Calculated properties

crystal, symmetry, case, method, remark, max. displacement of host atoms [Å]
PtZn2, No. 225, "neutral N interstitial defect (N_i), 24-atom supercell", DFT-PBE, -, 1.087
LaScNb2O8, I-4, "neutral O interstitial, 24-atom cell", DFT-PBE, -, 0.289
Se, No. 152, "neutral F interstitial defect (F_i), 27-atom supercell", PBE+D3(BJ), -, 0.396
SnGe3, No. 31, "neutral Sn interstitial (Sn_i), 32-atom supercell", DFT-r2SCAN, -, 1.667
HfSiC2, Cmc21, "neutral O interstitial, under +1.5% of biaxial strain in the (10-10) plane (on the ordered crystal's own axes), 32-atom cell", DFT-PBEsol, -, 0.392
Na2AuAs, No. 63, "neutral Au vacancy (V_Au), 32-atom supercell", DFT-PBE, -, 0.110
LaB6, Pm-3m, "neutral B interstitial, 28-atom cell", DFT-r2SCAN, -, 0.764
TaNbN2, P-6m2, "neutral O interstitial, 36-atom cell", DFT (LDA), -, 0.147
Al2NP, R3m, "neutral P-on-Al antisite (4-fold site), 28-atom cell", DFT-r2SCAN, -, 0.204
K5SnAs3, No. 14, "neutral As vacancy (V_As) (6-fold site), 36-atom supercell", DFT-r2SCAN, -, 0.381
wurtzite MgO, P63mc, "neutral O interstitial, 36-atom cell", DFT-r2SCAN, -, 0.749
chalcopyrite CuAlS2, -, "neutral Cu interstitial (Cu_i), 32-atom supercell", DFT-PBEsol, -, 0.285
Mg4GeSiO8, No. 156, "neutral O vacancy (V_O) (site 4 of 4), 28-atom supercell", DFT-r2SCAN, -, 0.267
Hf3GeO8, No. 215, "neutral F interstitial defect (F_i), 24-atom supercell", DFT-PBE, -, 0.222
Cu2Cd5, No. 194, "neutral H interstitial defect (H_i), 28-atom supercell", DFT-PBE, -, 0.203
monoclinic ZrO2, No. 14, "neutral Zr interstitial (Zr_i), 24-atom supercell", DFT-PBE, -, 0.528
Hf2ZrTiO8, No. 82, "neutral H interstitial defect (H_i), 24-atom supercell", DFT-PBE, -, 0.325
PbSiGe2, No. 115, "neutral O interstitial defect (O_i), 32-atom supercell", DFT-PBEsol, -, 0.625
ZrTe2, No. 164, "neutral Li interstitial defect (Li_i), 27-atom supercell", PBE+D3(BJ), -, 0.066
TiMoS3Se, No. 156, "neutral H interstitial defect (H_i), 24-atom supercell", r²SCAN+D3(BJ), -, 0.084
Ge3Si3N8, No. 174, "neutral Ge interstitial (Ge_i), 28-atom supercell", DFT-PBEsol, -, 0.080
C, R-3m, "neutral C vacancy (site 1 of 2), 36-atom cell", rev-vdW-DF2, "doubtful: the cells may differ in a second way, such as a distortion that only some of them made, so their differences needn't come from the stated change", 0.136
In2GaAlO6, No. 187, "neutral Al interstitial (Al_i), 30-atom supercell", DFT (LDA), -, 0.791
ThCr2Si2, I4/mmm, "neutral H interstitial, 25-atom cell", DFT-PBEsol, -, 0.194
Na2SeO4, No. 70, "neutral Na interstitial (Na_i), 28-atom supercell", DFT-PBE, -, 0.466
Li2Sr2CTe, No. 31, "neutral Te interstitial (Te_i), 24-atom supercell", DFT-PBEsol, -, 1.552
LaCeCl6, No. 174, "neutral Kr interstitial defect (Kr_i), 24-atom supercell", DFT-PBEsol, -, 0.334
CdSiP2, No. 156, "neutral Cu interstitial defect (Cu_i), 36-atom supercell", DFT (LDA), -, 0.405
CuAu-ordered Ga2PAs, -, "neutral Cu interstitial defect (Cu_i), 32-atom supercell", DFT (LDA), -, 0.067
MgSn3Zn2O6, No. 6, "neutral O interstitial (O_i), 24-atom supercell", PBE+D3(BJ), -, 1.713
InAl4P5, No. 8, "neutral Al interstitial (Al_i), 30-atom supercell", DFT-PBE, -, 0.135
CuInPI, I212121, "neutral Cu vacancy, 32-atom cell", DFT-PBEsol, -, 0.238